{"compound": "m-Hf₀.₅Zr₀.₅O₂ (001) slab in vacuum (P21/c, 6 cation layers)", "system": "Hf and Zr in alternate planes, 2×1 cell, bare, doped with 1 N for O and 1 F for O per 53 Å² cell, dopants in the outermost cation layer at the face with the lower vacuum level before doping", "method": "one-shot HSE06 on r²SCAN+rVV10 orbitals and geometries", "remark": "the same calculation in r2SCAN+rVV10 missed its lab check", "segregation energy E_seg relative to the slab center (negative = favorable) [eV per N]": -0.990}